| Formula | Space group | Method | Result |
|---|---|---|---|
| SrNiRhCu | R3m | r²SCAN | volume-normalised absorption cross-section of a small spherical particle in water over 400–700 nm 15 μm²/μm³; volume-normalised absorption cross-section of a small spherical particle in water over 700–1350 nm 4.3 μm²/μm³ |
| orthorhombic Mg1 Si2 Sr1 | Pnma, orthorhombic | r²SCAN | number of electrons in occupied 3p states per Si atom 3.6; band center ε_3p − E_F of occupied Si states -3.35 eV |
| tetragonal C1 In1 Ni1 Rh2 | P4/mmm, tetragonal | r²SCAN | formation energy from the elements -0.13 eV atom⁻¹ |
| CsK2At3 | P-3m1 | r2SCAN+rVV10 | energy offset between the first and second valence bands 0.00 eV |
| triclinic As2 Cu3 O8 | P-1, triclinic | r²SCAN | electron effective mass 3.60 m_0 |
| Au2Ga3Al | P-4m2 | r²SCAN | elastic shear modulus 24.1 GPa; elastic modulus 66.5 GPa; lateral contraction ratio ν 0.38; ρ 9.39 g cm⁻³; hydrostatic bulk modulus 93.7 GPa; universal anisotropy index A^U 0.74 |
| SrCaMg2Ag4 | R-3m | r²SCAN | elastic shear modulus 17.5 GPa; elastic modulus 45.3 GPa; lateral contraction ratio ν 0.29; ρ 5.11 g cm⁻³; hydrostatic bulk modulus 32.9 GPa; universal anisotropy index A^U 0.59 |
| orthorhombic Sn1 Te2 | Pbca, orthorhombic | r2SCAN+rVV10 | bulk elastic modulus 32 GPa |